SnPdHf in P63mc, neutral Pd vacancy (V_Pd), 36-atom cell by PBEsol -> density of states within about 0.4 eV of the Fermi level 0.292 states/eV per atom
ScYTe in P4/nmm, neutral Sc on the Y site (Sc_Y), 24-atom cell by r2SCAN+SOC -> density of states within about 0.4 eV of the Fermi level 0.813 states/eV per atom
CsCl-type InPd, Si at the In position (Si_In), 1 in 16 by HSEsol -> density of states within about 0.4 eV of the Fermi level 0.275 states/eV per atom
Al3Ir2La in P6/mmm, neutral Al on the Ir site (Al_Ir), 36-atom cell by vdW-DF -> density of states within about 0.4 eV of the Fermi level 0.588 states/eV per atom
AgPdRb2F6 in I4/mmm, Ba at the Rb position (Ba_Rb), 1 in 6 by vdW-DF -> density of states within about 0.4 eV of the Fermi level 0.328 states/eV per atom
Ag3SiTe4 in I-42m by HSE06 -> density of states within about 0.4 eV of the Fermi level 0.477 states/eV per atom
Zn8AuMg3 in Cm, neutral Mg vacancy (V_Mg) (next to 3 Au, 1 Mg and 12 Zn), 36-atom cell by r2SCAN+SOC -> density of states within about 0.4 eV of the Fermi level 0.237 states/eV per atom
AlMo2W in P42/mmc, neutral Mo on the Al site (Mo_Al), 32-atom cell by PBEsol -> density of states within about 0.4 eV of the Fermi level 0.510 states/eV per atom
AuCo4Sc in F-43m, neutral Sc on the Au site (Sc_Au), 24-atom cell by PBEsol -> density of states within about 0.4 eV of the Fermi level 1.220 states/eV per atom, spin polarisation near the Fermi level -63.55 %, net spin moment of the cell 20.06 μB, largest spin moment on one atom 1.384 μB
Sr3CaRh8 in Cm by r²SCAN (remark: doubtful: the average over energy may be far from the value at the Fermi level itself, and can even change the other way) -> density of states within about 0.4 eV of the Fermi level 1.024 states/eV per atom
CoFeBaP2 in I-4m2, neutral Fe on the Co site (Fe_Co), 25-atom cell by PBEsol -> density of states within about 0.4 eV of the Fermi level 0.501 states/eV per atom
Al6AuBa in P4/mmm by vdW-DF-cx -> density of states within about 0.4 eV of the Fermi level 0.262 states/eV per atom
Ti2HfIr2CoAl2 in P-4m2 by LDA -> density of states within about 0.4 eV of the Fermi level 0.761 states/eV per atom
Sc3Ti2TaN6 in C2/m, W substituting for Ti, 1 in 6 by HSE06 -> density of states within about 0.4 eV of the Fermi level 0.264 states/eV per atom
Mo6V in R-3m, neutral vanadium on the Mo site (next to 8 Mo), 28-atom cell by PBEsol -> density of states within about 0.4 eV of the Fermi level 0.556 states/eV per atom
Ru2BiLaO6 in Imm2, neutral O vacancy (V_O) (site 3 of 3), 30-atom cell by r2SCAN+D3(BJ) -> density of states within about 0.4 eV of the Fermi level 0.333 states/eV per atom, spin polarisation near the Fermi level -71.17 %, net spin moment of the cell 5.998 μB, largest spin moment on one atom 0.909 μB
In3PAs2 in P-3m1, neutral In vacancy (V_In) (next to 6 As), 24-atom cell by rMS-RPBEl -> density of states within about 0.4 eV of the Fermi level 0.511 states/eV per atom
InPd2 in Pnma, Pt at the Pd position (Pt_Pd) (site 1 of 2), 1 in 16 by r2SCAN+rVV10 -> density of states within about 0.4 eV of the Fermi level 0.363 states/eV per atom
In2Rh3Ti in P4/mmm by HSE12s -> density of states within about 0.4 eV of the Fermi level 0.306 states/eV per atom
In7CuLa2 in P4mm, Pd at the Cu position (Pd_Cu), 1 in 4 by HSE06 -> density of states within about 0.4 eV of the Fermi level 0.309 states/eV per atom
Mo3Ta3C4N2 in P2 by r2SCAN+SOC -> density of states within about 0.4 eV of the Fermi level 0.329 states/eV per atom, energy of mixing from TaMoN2 and TaMoC2 in the Pmm2 structure -117.8 meV/atom
FeMnMg6O8 in P4/mmm by PBEsol -> density of states within about 0.4 eV of the Fermi level 0.221 states/eV per atom, spin polarisation near the Fermi level 83.32 %, largest spin moment on one atom 4.076 μB
PdAuAg4 in C2/m, neutral Au-on-Pd antisite, 36-atom cell by LDA -> density of states within about 0.4 eV of the Fermi level 0.292 states/eV per atom
Ni5Nb in F-43m, neutral Ni on the Nb site (Ni_Nb), 24-atom cell by HSEsol -> density of states within about 0.4 eV of the Fermi level 0.418 states/eV per atom, spin polarisation near the Fermi level -11.40 %, net spin moment of the cell 11.17 μB, largest spin moment on one atom 1.295 μB
SnCrO2 in P63/mmc by r²SCAN (remark: doubtful) -> density of states within about 0.4 eV of the Fermi level 0.126 states/eV per atom
Ni2MgCa2 in C2/m by PBEsol -> density of states within about 0.4 eV of the Fermi level 0.492 states/eV per atom
ordered Ti5Ge1.5Si1.5 in P-62m by HSE06 -> density of states within about 0.4 eV of the Fermi level 0.426 states/eV per atom
MgPd2Ga in Fm-3m, neutral Ga-on-Mg antisite, 32-atom cell by r²SCAN -> density of states within about 0.4 eV of the Fermi level 0.366 states/eV per atom
Y4Rh3Pt in P4/mmm, Al substituting for Pt, 1 in 4 by r²SCAN -> density of states within about 0.4 eV of the Fermi level 0.497 states/eV per atom
ScPd9Ag2 in P4/mmm, neutral Ag vacancy, 24-atom cell by HSE06 -> density of states within about 0.4 eV of the Fermi level 0.610 states/eV per atom
Al4NiPt4Ru3 in Cm by r2SCAN+SOC -> density of states within about 0.4 eV of the Fermi level 0.693 states/eV per atom
ZnNiFe2N in P4/mmm by v2-sregTM -> density of states within about 0.4 eV of the Fermi level 0.646 states/eV per atom, spin polarisation near the Fermi level -41.96 %, largest spin moment on one atom 2.267 μB